Simulation summary

Si dangling bond (backed by two C and one N) with added SH near the interface of nitrided SiO2 on 4H-SiC(11-20), 0.7 Å from interface 1, 4H-SiC side by HISS (remark: one site in one model; the site was built around H, so may be tight; a lower structure may be missing; its depth differs with its charge; not checked against measurements) → passivation reaction energy (negative if exothermic) exchanging atoms with orthorhombic S8 and H2 molecules (Fermi level at mid-gap of 4H-SiC) -2.10 eV, passivation energy E_pass (H2S in, 1/2 H2 out, negative = exothermic) at midgap Fermi level of 4H-SiC -1.60 eV